Calculated properties

compound	space group	case	functional	result
(10-10) GaScN2 surface	R-3m, no. 166	5.4 Å film	rVV10	E_vac − E_VBM 3.8 eV
(110) Fe4MoHf5 surface	P4/mmm, no. 123	6.6 Å film	r2SCAN+rVV10	N(E) within ~0.2 eV of E_F 0.979 states/eV per atom; spin polarization near the Fermi level -35.29 %; largest local spin magnetic moment μ_spin 2.476 μB
zinc blende InP	-	substitutional B impurity at the In site (B_In), 1 in 16	PBEsol	energy of substitution 1.1 eV
MgTi2Ir2	P4/mbm	-	PBEsol	bulk modulus 176 GPa